First-principles data

r²SCAN+rVV10 predicts that AlInHgTe₄ [I-4] has an Al quadrupolar coupling magnitude of 1.23 MHz, a frequency of the uppermost Al NQR line of 0.369 MHz, a main component Vzz of the EFG tensor at Te of -22.8 ×10²¹ V/m² and a tellurium electric field gradient (EFG) asymmetry parameter of 0.46. r2SCAN predicts that AgLi₂BrCl₂ [Cmc2₁] has an electronic band gap at the r2SCAN level without SOC of 3.50 eV. r2SCAN predicts that Hf4NiGa [I422] has an average volume of hafnium atoms by Bader partitioning of 18.4 Å3, an average volume of nickel atoms by Bader partitioning of 18.4 Å3 and an average volume of gallium atoms by Bader partitioning of 20.1 Å3. r²SCAN+rVV10 gives C14H18Br2N2S2 [P-1] a number of electrons in occupied 2p states per C atom of 2.9, a carbon 2p band centre (filled states only, valence band top at zero) of -4.97 eV, a number of electrons in occupied 1s states per H atom of 0.7, a hydrogen 1s band centre (filled states only, valence band top at zero) of -4.99 eV, a number of electrons in occupied 2p states per N atom of 3.5 and a nitrogen 2p band centre (filled states only, valence band top at zero) of -3.89 eV. r2SCAN predicts that PtRuSc₂ [P4/mmm] has a D(EF) of 0.25 per eV per atom. r²SCAN+U gives PaCo₂LaO₆ [R-3] a formation energy from the elements of -2.79 eV/atom. r2SCAN gives Rh₇HfAs₂ [I4/mmm] a D(EF) of 0.65 per eV per atom. r²SCAN+U+rVV10 predicts that Co₂SrRbBr₈ [P-1] has a me* at 5° from a of 9.9 m₀ and a me* at 7° from c of 41 m₀.